DFT (r2SCAN) run on VMnH4 in I41/amd finished: mean ΔE for complete H2 loss = 0.27 eV per molecule, total releasable H2 content by weight = 3.67 %
r2SCANh run on Mg2WH8 in I-42m finished: mean ΔE for complete H2 loss = 0.55 eV per molecule, total releasable H2 content by weight = 3.35 %